Calculations on an orthorhombic (Pca2_1) HfO₂(001) ferroelectric capacitor with Ti-terminated TiN(111) electrodes at zero bias (8 cation planes thick, rock-salt TiN strained to fit the film, abrupt single-domain model, polarization counted from cubic fluorite, with 1/2 O added and 1/2 H added for each outermost cation at its top interface, polarized toward the top interface) with PBEsol on r2SCAN+rVV10 geometries (remark: the same calculation in HSE06 missed its lab check) yield a Schottky barrier for electrons Φ_Bn (P away from the contact) of 0.92 eV, an electron SBH at the interface on the head side of the polarization vector of 1.02 eV, a hole Schottky barrier height with polarization pointing away from the interface of 3.47 eV and a hole injection barrier at the electrode to which the polarization points of 3.37 eV.

Calculations on a shorted capacitor of wurtzite Al0.67Sc0.33N (0001) between Mo(110) electrodes (8 cation planes thick, ordered alloy with zigzag chains of the rarer cation, bcc Mo strained to fit the film, abrupt single-domain model, with 1/3 N added for each outermost cation at its top interface, polarized toward the top interface) with HSE06 band edges on the r2SCAN+rVV10 line-up (remark: this method missed its lab check) yield a Schottky barrier for electrons Φ_Bn (P away from the contact) of 1.39 eV, an electron SBH at the interface on the head side of the polarization vector of 1.91 eV, a hole Schottky barrier height with polarization pointing away from the interface of 2.88 eV and a hole injection barrier at the electrode to which the polarization points of 2.35 eV.

Calculations on a wurtzite Al₀.₆₇Sc₀.₃₃N(0001) capacitor with short-circuited Pt(111) electrodes (8 cation planes thick, ordered alloy with zigzag chains of the rarer cation, fcc Pt strained to fit the film, abrupt single-domain model, with Nb in place of the metal of the electrode's first plane at its top interface, polarized away from the top interface) with RPBE on r2SCAN+rVV10 geometries (remark: the same calculation in HSE06 missed its lab check; an electrode reconstructed) yield a Schottky barrier for electrons Φ_Bn (P away from the contact) of 0.71 eV, an electron SBH at the interface on the head side of the polarization vector of 2.05 eV, a hole Schottky barrier height with polarization pointing away from the interface of 2.35 eV and a hole injection barrier at the electrode to which the polarization points of 1.01 eV.

Calculations on a polar tetragonal (P4mm) PbZr₀.₅Ti₀.₅O₃(001) slab between the (001) faces of two short-circuited gold electrodes (17 cation planes thick, ending in PbO, ordered alloy, fcc Au strained to fit the film, abrupt single-domain model) with r2SCAN+rVV10 (remark: the same calculation in HSE06 missed its lab check) yield a Schottky barrier for electrons Φ_Bn (P away from the contact) of 2.21 eV, an electron SBH at the interface on the head side of the polarization vector of 1.04 eV, a hole Schottky barrier height with polarization pointing away from the interface of 0.62 eV and a hole injection barrier at the electrode to which the polarization points of 1.78 eV.

Calculations on an orthorhombic (Pca2_1) Hf₀.₅Zr₀.₅O₂(001) ferroelectric capacitor with Ta-terminated TaN(111) electrodes at zero bias (8 cation planes thick, ordered alloy, rock-salt TaN strained to fit the film, abrupt single-domain model, polarization counted from cubic fluorite, with 1 O removed for each outermost cation at its top interface, polarized away from the top interface) with HSE06 band edges on the r2SCAN+rVV10 line-up (remark: this method missed its lab check) yield a Schottky barrier for electrons Φ_Bn (P away from the contact) of 1.95 eV, an electron SBH at the interface on the head side of the polarization vector of 2.27 eV, a hole Schottky barrier height with polarization pointing away from the interface of 3.83 eV and a hole injection barrier at the electrode to which the polarization points of 3.50 eV.

With LDA on r2SCAN+rVV10 geometries, we obtain for a shorted capacitor of polar (Pca21) Hf0.5Zr0.5O2 (001) on Ti-ended TiN(111) and under Ta(110) (8 cation planes thick, ordered alloy, rock-salt TiN and bcc Ta strained to fit the film, abrupt single-domain model, polarization counted from cubic fluorite, polarized toward the top interface) (remark: the same calculation in HSE06 missed its lab check) a Schottky barrier for electrons Φ_Bn (P away from the contact) of 0.78 eV, an electron SBH at the interface on the head side of the polarization vector of 1.41 eV, a hole Schottky barrier height with polarization pointing away from the interface of 3.22 eV and a hole injection barrier at the electrode to which the polarization points of 2.59 eV.

With PBEsol with a finer k-mesh on r2SCAN+rVV10 geometries, we obtain for a shorted MIM structure with TiN(001) plates and a (001)-oriented P4mm KNbO₃ insulator (17 cation planes thick, ending in KO, rock-salt TiN strained to fit the film, started as one domain, polarity named as it started) (remark: the same calculation in HSE06 missed its lab check; the electrode is strained by up to 6.0%; the film split into two opposed domains, so its polarization and field are only means; carriers spilled into the film in r2SCAN+rVV10, so barriers and fields reflect a pinned band edge, not the interface; rough, as the potential in the film isn't linear) a Schottky barrier for electrons Φ_Bn (P away from the contact) of -0.43 eV, an electron SBH at the interface on the head side of the polarization vector of -0.46 eV, a hole Schottky barrier height with polarization pointing away from the interface of 1.95 eV and a hole injection barrier at the electrode to which the polarization points of 1.98 eV.

With RPBE on r2SCAN+rVV10 geometries, we obtain for a shorted capacitor of wurtzite Al0.86B0.14N (0001) between N-ended MoN(0001) electrodes (8 cation planes thick, ordered alloy with zigzag chains of the rarer cation, NiAs-type MoN strained to fit the film, abrupt single-domain model) (remark: the same calculation in HSE06 missed its lab check; the electrode is strained by up to 6.4%; an electrode reconstructed; sensitive to spin) a Schottky barrier for electrons Φ_Bn (P away from the contact) of 3.89 eV, an electron SBH at the interface on the head side of the polarization vector of 2.50 eV, a hole Schottky barrier height with polarization pointing away from the interface of 0.51 eV and a hole injection barrier at the electrode to which the polarization points of 1.90 eV.

Calculations on the short-circuited TiN(111)/wz-Al₀.₆₇Sc₀.₃₃N(0001)/TiN(111) heterostructure with each electrode terminated by its Ti plane (8 cation planes thick, ordered alloy with zigzag chains of the rarer cation, rock-salt TiN strained to fit the film, abrupt single-domain model, with Sc in place of all the outermost cations at its top interface, polarized away from the top interface) with RPBE on r2SCAN+rVV10 geometries (remark: the same calculation in HSE06 missed its lab check; the electrode is strained by up to 5.6%; carriers spilled into the film in r2SCAN+rVV10, so barriers and fields reflect a pinned band edge, not the interface) yield a Schottky barrier for electrons Φ_Bn (P away from the contact) of -0.55 eV, an electron SBH at the interface on the head side of the polarization vector of 1.73 eV, a hole Schottky barrier height with polarization pointing away from the interface of 3.76 eV and a hole injection barrier at the electrode to which the polarization points of 1.48 eV.

Calculations on a shorted capacitor of polar (Pca21) Hf0.5Zr0.5O2 (001) on Ti-ended TiN(111) and under Nb-ended NbN(111) (8 cation planes thick, ordered alloy, rock-salt TiN and rock-salt NbN strained to fit the film, abrupt single-domain model, polarization counted from cubic fluorite, polarized away from the top interface) with r2SCAN+rVV10 (remark: the same calculation in HSE06 missed its lab check; an electrode reconstructed; the film became distorted at an interface) yield a Schottky barrier for electrons Φ_Bn (P away from the contact) of 1.00 eV, an electron SBH at the interface on the head side of the polarization vector of 0.39 eV, a hole Schottky barrier height with polarization pointing away from the interface of 3.58 eV and a hole injection barrier at the electrode to which the polarization points of 4.19 eV.

Calculations on a slab of hexagonal wurtzite Al₀.₈₆Sc₀.₁₄N(0001) in contact on both sides with the N-terminated surface of short-circuited MoN(0001) electrodes (8 cation planes thick, ordered alloy with zigzag chains of the rarer cation, NiAs-type MoN strained to fit the film, abrupt single-domain model) with PBEsol on r2SCAN+rVV10 geometries (remark: the same calculation in HSE06 missed its lab check; an electrode reconstructed; sensitive to spin) yield a Schottky barrier for electrons Φ_Bn (P away from the contact) of 2.34 eV, an electron SBH at the interface on the head side of the polarization vector of 3.01 eV, a hole Schottky barrier height with polarization pointing away from the interface of 1.07 eV and a hole injection barrier at the electrode to which the polarization points of 0.40 eV.

Calculations on a short-circuited WSi₂(110)/wurtzite ZnO(0001)/WSi₂(110) capacitor (8 cation planes thick, tetragonal WSi2 strained to fit the film, abrupt single-domain model) with PBEsol with a finer k-mesh on r2SCAN+rVV10 geometries (remark: the same calculation in HSE06 missed its lab check; the electrode is strained by up to 5.8%; carriers spilled into the film in r2SCAN+rVV10, so barriers and fields reflect a pinned band edge, not the interface) yield a Schottky barrier for electrons Φ_Bn (P away from the contact) of -0.85 eV, an electron SBH at the interface on the head side of the polarization vector of 0.06 eV, a hole Schottky barrier height with polarization pointing away from the interface of 1.56 eV and a hole injection barrier at the electrode to which the polarization points of 0.64 eV.

With PBEsol on r2SCAN+rVV10 geometries, we obtain for a shorted capacitor of polar (Pca21) Hf0.5Zr0.5O2 (001) between Mo(110) electrodes (8 cation planes thick, ordered alloy, bcc Mo strained to fit the film, abrupt single-domain model, polarization counted from cubic fluorite, with Ta in place of all the outermost cations and 1/2 O added for each outermost cation at its top interface, polarized toward the top interface) (remark: the same calculation in HSE06 missed its lab check) an electron SBH at the interface on the head side of the polarization vector of 1.14 eV.

Calculations on a wurtzite GaN (0001) film sandwiched between short-circuited VO₂-terminated SrVO₃(001) electrodes (8 cation planes thick, cubic perovskite SrVO3 strained to fit the film, abrupt single-domain model) with r2SCAN+rVV10 (remark: the same calculation in HSE06 missed its lab check; an electrode reconstructed; sensitive to spin; a band edge is near the Fermi level in r2SCAN+rVV10, so carriers may spill into the film; in GaN, electron barriers came out too high and hole barriers too low) yield a Schottky barrier for electrons Φ_Bn (P away from the contact) of 1.47 eV, an electron SBH at the interface on the head side of the polarization vector of -0.11 eV, a hole Schottky barrier height with polarization pointing away from the interface of 0.86 eV and a hole injection barrier at the electrode to which the polarization points of 2.44 eV.

With RPBE on r2SCAN+rVV10 geometries, we obtain for a shorted capacitor of polar (Pca21) Hf0.5Zr0.5O2 (111) between Ir(111) electrodes (6 cation planes thick, ordered alloy, fcc Ir strained to fit the film, abrupt single-domain model, polarization counted from cubic fluorite, with 1/2 N added for each outermost cation at its top interface, polarized toward the top interface) (remark: the same calculation in HSE06 missed its lab check) a Schottky barrier for electrons Φ_Bn (P away from the contact) of 1.92 eV, an electron SBH at the interface on the head side of the polarization vector of 2.06 eV, a hole Schottky barrier height with polarization pointing away from the interface of 2.22 eV and a hole injection barrier at the electrode to which the polarization points of 2.08 eV.

Calculations on a short-circuited CoAl/PbTiO₃/CoAl (001) heterostructure with Co-terminated CoAl and with PbTiO₃ in the tetragonal P4mm phase (16 cation planes thick, ending in TiO2 below and PbO above, CsCl-type CoAl strained to fit the film, abrupt single-domain model, polarized away from the top interface) with LDA on r2SCAN+rVV10 geometries (remark: the same calculation in HSE06 missed its lab check; sensitive to spin; carriers spilled into the film in r2SCAN+rVV10, so barriers and fields reflect a pinned band edge, not the interface) yield a Schottky barrier for electrons Φ_Bn (P away from the contact) of 0.50 eV, an electron SBH at the interface on the head side of the polarization vector of -0.36 eV, a hole Schottky barrier height with polarization pointing away from the interface of 1.10 eV and a hole injection barrier at the electrode to which the polarization points of 1.96 eV.